DFT results

a free-standing (101) film of 8 cation layers cut from polar orthorhombic (Pca21) ZrO2 (polar axis c, at -3% biaxial strain, with 1 × (OH⁻ added on the positive face and H⁺ added on the negative face) per 35 Å² cell) was studied in LDA on r2SCAN+rVV10 geometries (remark: not checked against measurements; sensitive to the arrangement of H), where its vacuum level at the polarization's positive face minus that at its negative face equals -0.11 eV.
a Pca2_1 HfO2 (011) slab in vacuum (8 cation layers) (polar axis c, at +1.5% biaxial strain, bare) was studied in HSE06 on r2SCAN+rVV10 geometries (remark: not checked against measurements; it may have no barrier to the lower form; only metastable), where its vacuum level at the polarization's positive face minus that at its negative face equals -1.83 eV.
a Pca2_1 Hf0.5Zr0.5O2 (001) slab in vacuum (6 cation layers) (polar axis c, Hf and Zr in alternate planes, at -1.5% biaxial strain, with 1 × (OH⁻ added on the positive face and H⁺ added on the negative face) per 26 Å² cell) was studied in r2SCAN on r2SCAN+rVV10 geometries (remark: not checked against measurements; sensitive to the arrangement of H), where its vacuum level at the polarization's positive face minus that at its negative face equals -0.46 eV.